First-principles data

We ran r2SCAN on the polar Pca2₁ phase of ZrO₂ with 6.25 cat.% La and compensating vacancies on 1.56% of O sites (ε_biax = 0%, (001) film, one Zr₃₀La₂O₆₃ SQS, monodomain, axes: 1 long, 3 along P (P = 0 in fluorite)) (remark: not checked against measurements) and found that its effective piezoelectric coefficient d33,f of a clamped film along the film normal is -4.28 pm/V.
We ran PBEsol on the polar Pca2₁ phase of HfO₂ with 6.25 cat.% Y and compensating vacancies on 1.56% of O sites (ε_biax = -2%, (111) film, one Hf₃₀Y₂O₆₃ SQS, monodomain, axes: 1 long, 3 along P (P = 0 in fluorite)) (remark: not checked against measurements) and found that its effective piezoelectric coefficient d33,f of a clamped film along the film normal is -2.84 pm/V.
We ran PBEsol on wurtzite AlN doped with 8.33% Sc on the cation sites ((0001) growth plane, -3% biaxial strain, one quasi-random Al₄₄Sc₄N₄₈ simulation cell, free of domain walls) (remark: not checked against measurements) and found that its effective piezoelectric coefficient d33,f of a clamped film along the film normal is 2.96 pm/V.
When wurtzite ZnO doped with 16.7% Mg on the cation sites ((0001) growth plane, +1% biaxial strain, one quasi-random Zn₄₀Mg₈O₄₈ simulation cell, free of domain walls) is calculated with r2SCAN+rVV10 (remark: this method missed its lab check), the effective piezoelectric coefficient d33,f of a clamped film along the film normal is 8.18 pm/V.
When wurtzite GaN with La on 8.33% of the cation sites ((0001) film at -2% biaxial strain, one quasi-random Ga44La4N48 cell, single domain) is calculated with LDA (remark: the same calculation in r2SCAN+rVV10 missed its lab check), the effective piezoelectric coefficient d33,f of a clamped film along the film normal is 1.99 pm/V.
We ran PBEsol on wz-AlN:Mg,Hf with 8.33% Mg and 8.33% Hf as percentages of all cation sites ((0001) growth plane, -3% biaxial strain, one quasi-random Al₄₀Mg₄Hf₄N₄₈ simulation cell, free of domain walls) (remark: the same calculation in r2SCAN+rVV10 missed its lab check) and found that its effective piezoelectric coefficient d33,f of a clamped film along the film normal is 3.77 pm/V.
When polar orthorhombic (Pca21) Hf0.5Zr0.5O2 with V on 12.5% of the cation sites and N on 6.25% of the anion sites (stress-free, one quasi-random Hf14Zr14V4O60N4 cell, single domain, axis 1 the long one and 3 along the polarization as counted from fluorite) is calculated with r2SCAN (remark: not checked against measurements; the polar phase is strongly distorted), the d33,f of a substrate-clamped film along the c axis is -5.85 pm/V.
When wurtzite ZnO doped with 8.33% Ca on the cation sites ((0001) growth plane, -2% biaxial strain, one quasi-random Zn₄₄Ca₄O₄₈ simulation cell, free of domain walls) is calculated with r2SCAN+rVV10 (remark: this method missed its lab check), the effective piezoelectric coefficient d33,f of a clamped film along the film normal is 5.09 pm/V.